First-principles data

crystal & space group & system & functional & remark & result \\
\hline
Al-doped m-Hf₀.₂₅Zr₀.₇₅O₂ (P21/c), 12.5 cat% Al, with 3.12% compensating O vacancies & - & zero pressure, one Zr₂₁Hf₇Al₄O₆₂ SQS & LDA & not checked against measurements & mean optical dielectric constant 5.04 \\
Ta2AlC & P63/mmc & N migration by the interstitial mechanism & r2SCAN+rVV10 on rescaled r2SCAN geometries & not checked against measurements & activation barrier for 3D migration neglecting zero-point vibrational energy 6.57 eV; E_m for 3D diffusion (incl. r2SCAN ZPE) 6.56 eV \\